Computed values

We ran PBEsol on Sr3PbSe4 (P4/mmm, no. 123) (-0.5% biaxial strain in the (001) plane) and found that its calculated Eg is 1.16 eV.
We ran rSCAN on PdNiTe4 (P2/m, no. 10) (+6.75% shear strain between [001] and [010]) and found that its electronic DOS in a window of about ±0.2 eV centered on the Fermi energy is 0.464 states/eV per atom.
We ran PBEsol on AlB2-type VB2 (P6/mmm) and found that its bulk resistivity at room temperature is 7.4 μΩ-cm. As measured, it has a resistivity of 16 μΩ cm (AlB2 type, 293 K).
When Y2IrSi (Amm2, no. 38) (+1% uniaxial strain along [001]) is calculated with PET-OMat-S (machine-learned potential), the cell volume per atom is 22.1 Å^3/atom.
When Rb2CdF2I2 (I4/mmm, no. 139) (-1.5% biaxial strain in the (001) plane, other dimensions held) is calculated with r²SCAN, the mean nearest-neighbor separation is 2.691 Å, the shortest bond length from Rb to its first coordination sphere is 2.987 Å and the d_max from Rb to its first coordination shell is 2.987 Å.
When ScPb (Cmcm, no. 63) is calculated with HISS, the calculated Eg is 0.00 eV.
We ran HLE16 on CsBaSb (P4/nmm, no. 129) (remark: doubtful) and found that its directionally averaged hole effective mass (harmonic mean) is 1.848 m_e.
We ran r²SCAN on Hf2Zr3Cu (P4/mmm, no. 123) and found that its cell volume per atom is 21.0 Å^3/atom.
When ordered Ba0.25Sr0.75Te (Pm-3m, no. 221) is calculated with MS2, the calculated Eg is 1.98 eV.
When Al3Zr (P4/mmm, no. 123) is calculated with WC, the electronic DOS in a window of about ±0.2 eV centered on the Fermi energy is 0.713 states/eV per atom and the avg. Fermi velocity vF is 4.349 10⁵ m/s.
We ran HSE06 on MgAuCuSn (F-43m, no. 216) (on the lattice of MgNiCuSn) and found that its electronic DOS in a window of about ±0.2 eV centered on the Fermi energy is 0.173 states/eV per atom and its avg. Fermi velocity vF is 11.02 10⁵ m/s.
When AlNiF6 (R-3) is calculated with rMS-RPBEl, the electronic DOS in a window of about ±0.2 eV centered on the Fermi energy is 0.654 states/eV per atom, the DOS spin polarization near EF is 100 % and the largest local magnetic moment (spin contribution) is 0.960 μ_B.
When KCaYF6 (P-6, no. 174) is calculated with HSE06 (remark: without LO-TO splitting), the highest optical phonon frequency at Γ is 418 cm^-1.
When ordered Sc0.5Ga0.5N (R3m, no. 160) is calculated with PBEsol, the low-frequency dielectric constant is 12.2.
We ran optB88-vdW on TiVS2Te2 (P-6m2, no. 187) (on the lattice of TiMoS2Te2) and found that its electronic DOS in a window of about ±0.2 eV centered on the Fermi energy is 0.825 states/eV per atom, its DOS spin polarization near EF is 27.05 % and its largest local magnetic moment (spin contribution) is 0.820 μ_B.
We ran r2SCAN+rVV10 on In4AlAs2Sb3 (Cm) (remark: doubtful: the gap is so narrow that the bands may be inverted) and found that its average electron effective mass is 0.03 m_e.
When CaZn7O8 (P3m1, no. 156) (+2.25% biaxial strain in the (10-10) plane, other dimensions held) is calculated with PBEsol+D3(BJ), the calculated Eg is 1.10 eV.
When VAl (Pmma, no. 51) is calculated with PBEsol+DMFT, the calculated Eg is 0.00 eV.
When TiZnBi (I4/mmm) (+1.8% shear strain between [110] and [001]) is calculated with r²SCAN, the lowest zone-centre optic mode frequency (negative when imaginary) is 67.46 cm^-1.
We ran HSE06 on NbPdSi (P6_3/mmc, no. 194) and found that its lowest zone-centre optic mode frequency (negative when imaginary) is -93.86 cm^-1.
When 15R-ZnS (R3m) (-1.5% uniaxial strain along [1-100]) is calculated with HSE06, the calculated Eg is 3.40 eV. When unstrained ZnS (sphalerite, F-43m) is measured, the band gap is 3.6 eV.
When B8 BaO (started as P63/mmc) is calculated with rigid-ion Morse (force field), the cell volume per atom is 20.9 Å^3/atom.
We ran PBEsol on Hf3ZrO (Pm-3m, no. 221) and found that its lowest zone-centre optic mode frequency (negative when imaginary) is 113.3 cm^-1, its e-ph coupling constant is 0.382 and its mean free path of electrons at 300 K is 6.369 nm.
We ran r²SCAN on Li3Cl2At (Imm2, no. 44) and found that its average electron effective mass is 0.40 m_e.